O vacancy with added S near the amorphous Al2O3/amorphous In3GaZn2O8 interface, 0.4 angstroms inside the In3GaZn2O8 (amorphous) from interface 1 by r2SCAN meta-GGA (remark: one site in one model; a lower structure may be missing; the passivant doesn't stay bonded at the defect; includes a wider rearrangement of the stack; an unsure charge correction; not checked against measurements) -> binding energy (positive if bound) relative to a free S atom (Fermi level at the VBM of amorphous In3GaZn2O8) 3.83 eV, binding energy (positive if bound) relative to a free S atom (Fermi level at mid-gap of amorphous In3GaZn2O8) 2.65 eV
defect complex of an oxygen vacancy and an added sulfur atom near the a-SiO2/a-InGaZnO4 heterointerface (model 2), 2.3 angstroms inside the InGaZnO4 (amorphous) from interface 1 by r2SCAN meta-GGA (remark: one site in one model; the defect moves or rebonds away from this site; an unsure charge correction; a lower structure may be missing; includes a wider rearrangement of the stack; not checked against measurements) -> binding energy (positive if bound) relative to a free S atom (charge +2 before and after) 1.42 eV, binding energy (positive if bound) relative to a free S atom (Fermi level at the VBM of amorphous InGaZnO4) 1.42 eV
an O vacancy with added S near the interface of amorphous HfO2 on amorphous In2O3, 1.0 Å into the amorphous HfO2 from interface 1 by HSE06 hybrid DFT (remark: one site in one model; not checked against measurements) -> binding energy (positive if bound) relative to a free S atom (charge +1 before and after) 3.15 eV, binding energy (positive if bound) relative to a free S atom (charge 0 before and after) 5.12 eV
O vacancy with added S near the amorphous Al2O3/amorphous InGaZn4O7 interface, 0.1 angstroms inside the Al2O3 (amorphous) from interface 1 by r2SCAN meta-GGA (remark: one site in one model; a nearby site is lower; a lower state of another sort isn't counted; a lower structure may be missing; the defect moves or rebonds away from this site; its depth differs with its charge; not checked against measurements) -> binding energy (positive if bound) relative to a free S atom (charge +2 before and after) 2.64 eV, binding energy (positive if bound) relative to a free S atom (Fermi level at the VBM of amorphous InGaZn4O7) 2.64 eV
O vacancy with added S near the amorphous Al2O3/amorphous InGaZnO4 interface, 2.0 angstroms inside the Al2O3 (amorphous) from interface 1 by HISS (remark: one site in one model; a lower structure may be missing; not checked against measurements) -> binding energy (positive if bound) relative to a free S atom (charge +2 before and after) 2.47 eV, binding energy (positive if bound) relative to a free S atom (Fermi level at the VBM of amorphous InGaZnO4) 2.47 eV, binding energy (positive if bound) relative to a free S atom (Fermi level at mid-gap of amorphous InGaZnO4) 2.47 eV, binding energy (positive if bound) relative to a free S atom (Fermi level at the CBM of amorphous InGaZnO4) 4.24 eV
an O vacancy with added S near the interface of amorphous Al2O3 on amorphous InGa3Zn2O8, 0.7 Å into the amorphous Al2O3 from interface 1 by r2SCAN meta-GGA (remark: one site in one model; not checked against measurements) -> binding energy (positive if bound) relative to a free S atom (charge 0 before and after) 5.54 eV
O vacancy with added S near the amorphous HfO2/amorphous In3GaZn2O8 interface, 0.1 angstroms inside the HfO2 (amorphous) from interface 1 by r2SCAN meta-GGA (remark: one site in one model; a lower structure may be missing; includes a wider rearrangement of the stack; not checked against measurements) -> binding energy (positive if bound) relative to a free S atom (charge +2 before and after) 1.45 eV, binding energy (positive if bound) relative to a free S atom (Fermi level at the VBM of amorphous In3GaZn2O8) 2.58 eV, binding energy (positive if bound) relative to a free S atom (Fermi level at mid-gap of amorphous In3GaZn2O8) 1.45 eV
Si4O5N2/Si(001) interface, Si dangling bond (backed by three Si, a centre of the Pb family) with added S near the interface, d_int = 0.9 Å (in Si, from interface #1) by r2SCAN meta-GGA (remark: one site in one model; the site was built around H, so may be tight; a lower structure may be missing; the passivant also bonds to other atoms; includes a wider rearrangement of the stack; not checked against measurements) -> binding energy (positive if bound) relative to a free S atom (Fermi level at the VBM of Si) 3.86 eV, binding energy (positive if bound) relative to a free S atom (Fermi level at mid-gap of Si) 3.48 eV